PET-MAD-S 1.6+D3(BJ) (machine-learned potential) gives AlGaGe2S6 (P312) a Hill-averaged shear modulus G_H of 21.12 GPa, a VRH Young's modulus of 54.06 GPa, a max. Γ phonon freq. (computed cell) of 404.8 cm^-1, a formation energy referenced to the P-31m phases of AlGeS3 and GaGeS3 of 0.422 meV atom⁻¹ and a Poisson's ratio (Hill) of 0.280.
HSE06 predicts that Al2SiSe (I-42d, #122) has a Hill-averaged shear modulus G_H of 35.85 GPa, a VRH Young's modulus of 90.97 GPa, an elastic stiffness c11 of 96.65 GPa, an elastic stiffness c12 of 51.59 GPa, an elastic stiffness c13 of 47.67 GPa and an elastic stiffness c33 of 102.8 GPa.
PBEsol predicts that CdZn2HgTe4 (I-4, #82) has a Hill-averaged shear modulus G_H of 18.55 GPa, a VRH Young's modulus of 49.03 GPa, an elastic stiffness c11 of 61.78 GPa, an elastic stiffness c12 of 38.45 GPa, an elastic stiffness c13 of 37.98 GPa and an elastic stiffness c33 of 60.27 GPa.
PBE0 predicts that CaMg3F8 (Immm) has a Hill-averaged shear modulus G_H of 39.90 GPa, a VRH Young's modulus of 104.1 GPa, a formation energy referenced to the P42/mnm phases of MgF2 and CaF2 of 32.09 meV atom⁻¹, a Poisson's ratio (Hill) of 0.304, an isotropic aggregate V_P of 6.870 km/s and a S-wave velocity of the polycrystalline material of 3.644 km/s.
PET-OMat-S (machine-learned potential) predicts that FeCuSb2Te2 (Pmc21, #26) (remark: not the ground state) has a Hill-averaged shear modulus G_H of 11.27 GPa, a VRH Young's modulus of 31.13 GPa, a max. Γ phonon freq. (computed cell) of 210.2 cm^-1, a formation energy referenced to the Pnma phases of CuSbTe and FeSbTe of 5.426 meV atom⁻¹, a Poisson's ratio (Hill) of 0.382 and an isotropic aggregate V_P of 3.188 km/s.
PET-OMAD-S (machine-learned potential) gives Al6P5As (C2, #5) a Hill-averaged shear modulus G_H of 41.44 GPa, a VRH Young's modulus of 106.0 GPa, a max. Γ phonon freq. (computed cell) of 430.0 cm^-1, a Poisson's ratio (Hill) of 0.279, an empirical-model Hv of 6.258 GPa and an isotropic aggregate V_P of 7.207 km/s.
PET-OMAD-S (machine-learned potential) gives Ba3SrSe3Te (Immm) a Hill-averaged shear modulus G_H of 20.32 GPa, a VRH Young's modulus of 51.47 GPa, a max. Γ phonon freq. (computed cell) of 141.0 cm^-1, a formation energy referenced to the I4/mmm phases of Ba4Se3Te and Sr4Se3Te of 10.30 meV atom⁻¹, a Poisson's ratio (Hill) of 0.266 and an isotropic aggregate V_P of 3.563 km/s.
PET-OMAD-S (machine-learned potential) gives NaTlCl4 (I41/a) a Hill-averaged shear modulus G_H of 3.67 GPa, a VRH Young's modulus of 10.28 GPa, an elastic stiffness c11 of 30.68 GPa, an elastic stiffness c12 of 16.68 GPa, an elastic stiffness c13 of 11.27 GPa and an elastic stiffness c33 of 19.45 GPa.
MACE-MPA-0 (machine-learned potential) gives MnRuNiGa (F-43m) a Hill-averaged shear modulus G_H of 65.13 GPa, a VRH Young's modulus of 174.2 GPa, an elastic stiffness c11 of 219.6 GPa, an elastic stiffness c12 of 158.3 GPa, an elastic stiffness c44 of 107.3 GPa and a Poisson's ratio (Hill) of 0.338.
MACE-MPA-0 (machine-learned potential) predicts that Cd4SeSTe2 (Pm) has a Hill-averaged shear modulus G_H of 13.14 GPa, a VRH Young's modulus of 35.38 GPa, a max. Γ phonon freq. (computed cell) of 245.4 cm^-1, a formation energy referenced to the R3m phases of Cd2SeTe and Cd2STe of -1.254 meV atom⁻¹, a Poisson's ratio (Hill) of 0.346 and an isotropic aggregate V_P of 3.267 km/s.
SevenNet-0 (machine-learned potential) predicts that Sr4ZnIn (P4/mmm, #123) has a Hill-averaged shear modulus G_H of 7.11 GPa, a VRH Young's modulus of 18.59 GPa, an elastic stiffness c11 of 32.22 GPa, an elastic stiffness c12 of 8.83 GPa, an elastic stiffness c13 of 9.43 GPa and an elastic stiffness c33 of 25.53 GPa.
MACE-MPA-0 (machine-learned potential) gives half-Heusler NbCoGe a Hill-averaged shear modulus G_H of 79.11 GPa, a VRH Young's modulus of 208.9 GPa, an elastic stiffness c11 of 293.3 GPa, an elastic stiffness c12 of 144.6 GPa, an elastic stiffness c44 of 82.45 GPa and a Poisson's ratio (Hill) of 0.321.